Simulation summary

the gas-phase ion-pair formation e⁻ + TiClBr2 → TiBr2⁺ + Cl⁻ + e⁻ by B2GP-PLYP-D3(BJ)//ωB97X-D3(BJ) (remark: not checked against measurements) -> thermodynamic threshold (T = 0 K) 8.90 eV
underdense amorphous InGaZnO4 of density 5.53 g/cm³, O atom (bonded to 1 In, 1 Ga and 1 Zn; 2.28 Å from the defect) at interstitial H (charge -1; as a hydroxyl; nearest metals Zn at 2.4 Å, Zn at 2.4 Å, Ga at 2.5 Å, In at 2.9 Å and Ga at 2.9 Å) by LAK on r2SCAN geometries (remark: such values missed their lab check; a learned potential made the glass; metals trap two of the electrons, and in HSE06 such forms are almost never as stable as charge +1; includes a lasting rearrangement of the glass) -> C_Q(¹⁷O) 4.40 MHz
a free-standing (100) film of 6 cation layers cut from monoclinic (P21/c) ZrO2, with 1 H2O taken up on each face per 28 Å² cell by one-shot HSE06 on r2SCAN+rVV10 orbitals and geometries (remark: not checked against measurements; sensitive to the arrangement of H) -> IE shift vs. bare film (from bulk Ev, avg. of both faces) -0.86 eV
zinc-blende GeSi, Pd at the Si position (Pd_{Si}) by DD-RSH-CAM -> ZPL energy for hole capture by the -1 charge state 0.76 eV
amorphous HfO2 with 6.7 OH per nm², reaction O-H* + Hf(NEtMe)4 → O-Hf(NEtMe)3* + HNEtMe (Hf(NEtMe)4 = tetrakis(ethylmethylamido)hafnium) at a full inhibitor layer of butanethiol (bound by BuSH + OH* → C4H9S* + H2O; 3.3 per nm²), less one molecule per cell,, 1.19 nm² cell by optB88-vdW//r2SCAN+rVV10 (remark: not checked against measurements; one patch of a glass that a learned potential made) -> transition-state energy referenced to the reactants at infinite separation -1.26 eV, energy barrier with respect to the adsorbed state 0.24 eV, transition-state destabilization by the inhibitor (positive if raised), inhibited minus uninhibited surface at their respective best sites 0.92 eV, energy of the adsorbed products relative to the separated reactants -1.94 eV, reaction energy from the separated reactants to the separated products -1.65 eV
c-Si, Ge substitutional complexed with a N substitutional (Ge_{Si}–N_{Si}), charge -1, C3v symmetry, local vibrational mode: the only one, 2-fold degenerate by RPBE at r2SCAN's lattice -> harmonic frequency calculated in the 64-atom host supercell with one k-point 667 cm-1
the reaction N(CH3)2* → CH3NCH2* + H* on Si-terminated tetragonal MoSi2(112) by harmonic transition-state theory on rev-vdW-DF2 (remark: this method missed its lab check on barriers) -> 200 °C forward rate constant, log10(k/s⁻¹) 1.5, 300 °C forward rate constant, log10(k/s⁻¹) 3.4, 400 °C forward rate constant, log10(k/s⁻¹) 4.7, log₁₀(k_−1/s⁻¹), reverse step, per site with θ = 1 for each reacting adsorbate, T = 300 °C 6.4
the gas-phase dissociation BMe2Br → BMeBr + CH3 by r2SCAN-D4//ωB97X-D3(BJ) (remark: not checked against measurements) -> bond dissociation energy at 0 K 4.12 eV
shorted capacitor of wurtzite Al0.67Sc0.33N (0001) on Ti-ended TiN(111) and under Ru(0001), 8 cation planes thick, ordered alloy with zigzag chains of the rarer cation, rock-salt TiN and hcp Ru strained to fit the film, abrupt single-domain model, at the top electrode by PBEsol with a finer k-mesh on r2SCAN+rVV10 geometries (remark: the same calculation in r2SCAN+rVV10 missed its lab check; the bottom electrode is strained by up to 5.6%; includes any change in the interface's bonding) -> n-type SBH difference between polarization states (away from minus toward the electrode) -0.04 eV
reaction Ru(Me-amd)* → Ru(CH3NC(CH3)NCH2)* + H* on Al-terminated RuAl(100), Me-amd: N,N'-dimethylacetamidinate by RPBE//rev-vdW-DF2 (remark: the barrier may be too low, as DFT didn't follow the whole path) -> energy barrier for the surface reaction from the adsorbed initial state 0.68 eV
amorphous MoO3 with 4.1 OH per nm² (a model of molybdenum's native oxide), carrying the product of O-H* + MoO2Cl2 → O-MoO2Cl* + HCl, reaction MoO2Cl* + H2 → (MoO2Cl·H2)* (with its H-H bond parted), 1.46 nm² cell, gas at 10 Pa by transition-state theory on rev-vdW-DF2//r2SCAN+rVV10 (remark: not checked against measurements; a structure isn't fully relaxed; one patch of a glass that a learned potential made; the path was followed in a higher electronic state; the precursor's own reaction is doubtful; with estimated vibrations) -> log10 of the net turnover frequency in s⁻¹ at 150 °C, neglecting competing reactions -16.5, log10 of the net turnover frequency in s⁻¹ at 250 °C, neglecting competing reactions -12.9, log10 of the net turnover frequency in s⁻¹ at 350 °C, neglecting competing reactions -10.4, log10 of the net turnover frequency in s⁻¹ at 450 °C, neglecting competing reactions -8.7
one Hf atom on free-standing monolayer h-BN with a six-atom hole (one ring) whose 6 rim atoms each carry one H, where it lands by r2SCAN+rVV10 (remark: this method missed its lab check) -> d⊥ from the sheet mid-plane 1.38 Å
uncovered Ru(0001) compared with a SiOCH surrogate, methylated amorphous SiO2 carrying 2.8 Si-bound CH3 and 1.4 OH per nm², initial uptake of tricarbonyl(2,3-dimethylbutadiene)ruthenium after the inhibitor aniline (100 Pa; a full layer wherever it stays), precursor at 10 Pa by transition-state theory on optB88-vdW//r2SCAN+rVV10 (no better than guessing on published processes) (remark: r2SCAN+rVV10 missed its lab check on sticking probabilities; first steps on ideal surfaces, not a film's selectivity; one patch of a glass that a learned potential made; the slab may have a lower form; this approach missed its lab check on selectivity; uptake on Ru(0001) may be too high; uptake on SiOCH is rough) -> log10(R_Ru(0001)/R_SiOCH) for uptake at 150 °C 10.5
reaction Al(N(CH3)2)(Cp)* → Al(Cp)* + N(CH3)2* on Al-terminated Al3Ta(110) by rev-vdW-DF2 (remark: this method puts whole depositions too far uphill) -> energy of reaction with all species adsorbed separately 0.42 eV
elementary step Al(CH3)Cl2* + * → AlCl2* + CH3* on Mo(321) by RPBE//rev-vdW-DF2 (remark: this method puts whole depositions too far uphill) -> energy of reaction with all species adsorbed separately -0.59 eV
Sr5Ti4O13 (Ruddlesden-Popper), (001) film at +1% biaxial strain, space group Cmc21, the ideal Ruddlesden-Popper cell's axes a ≤ b, single domain at 0 K and fixed strain by r2SCAN+rVV10 with PBEsol's Born charges and ε∞ (remark: this method missed its lab check; functionals disagree on how polar it is; the cell is polar, so this may be a frozen ferroelectric's response; its symmetry isn't settled) -> lowest principal static k-value 41.1, median eigenvalue of the static permittivity tensor εs 169, largest eigenvalue of the static dielectric tensor 298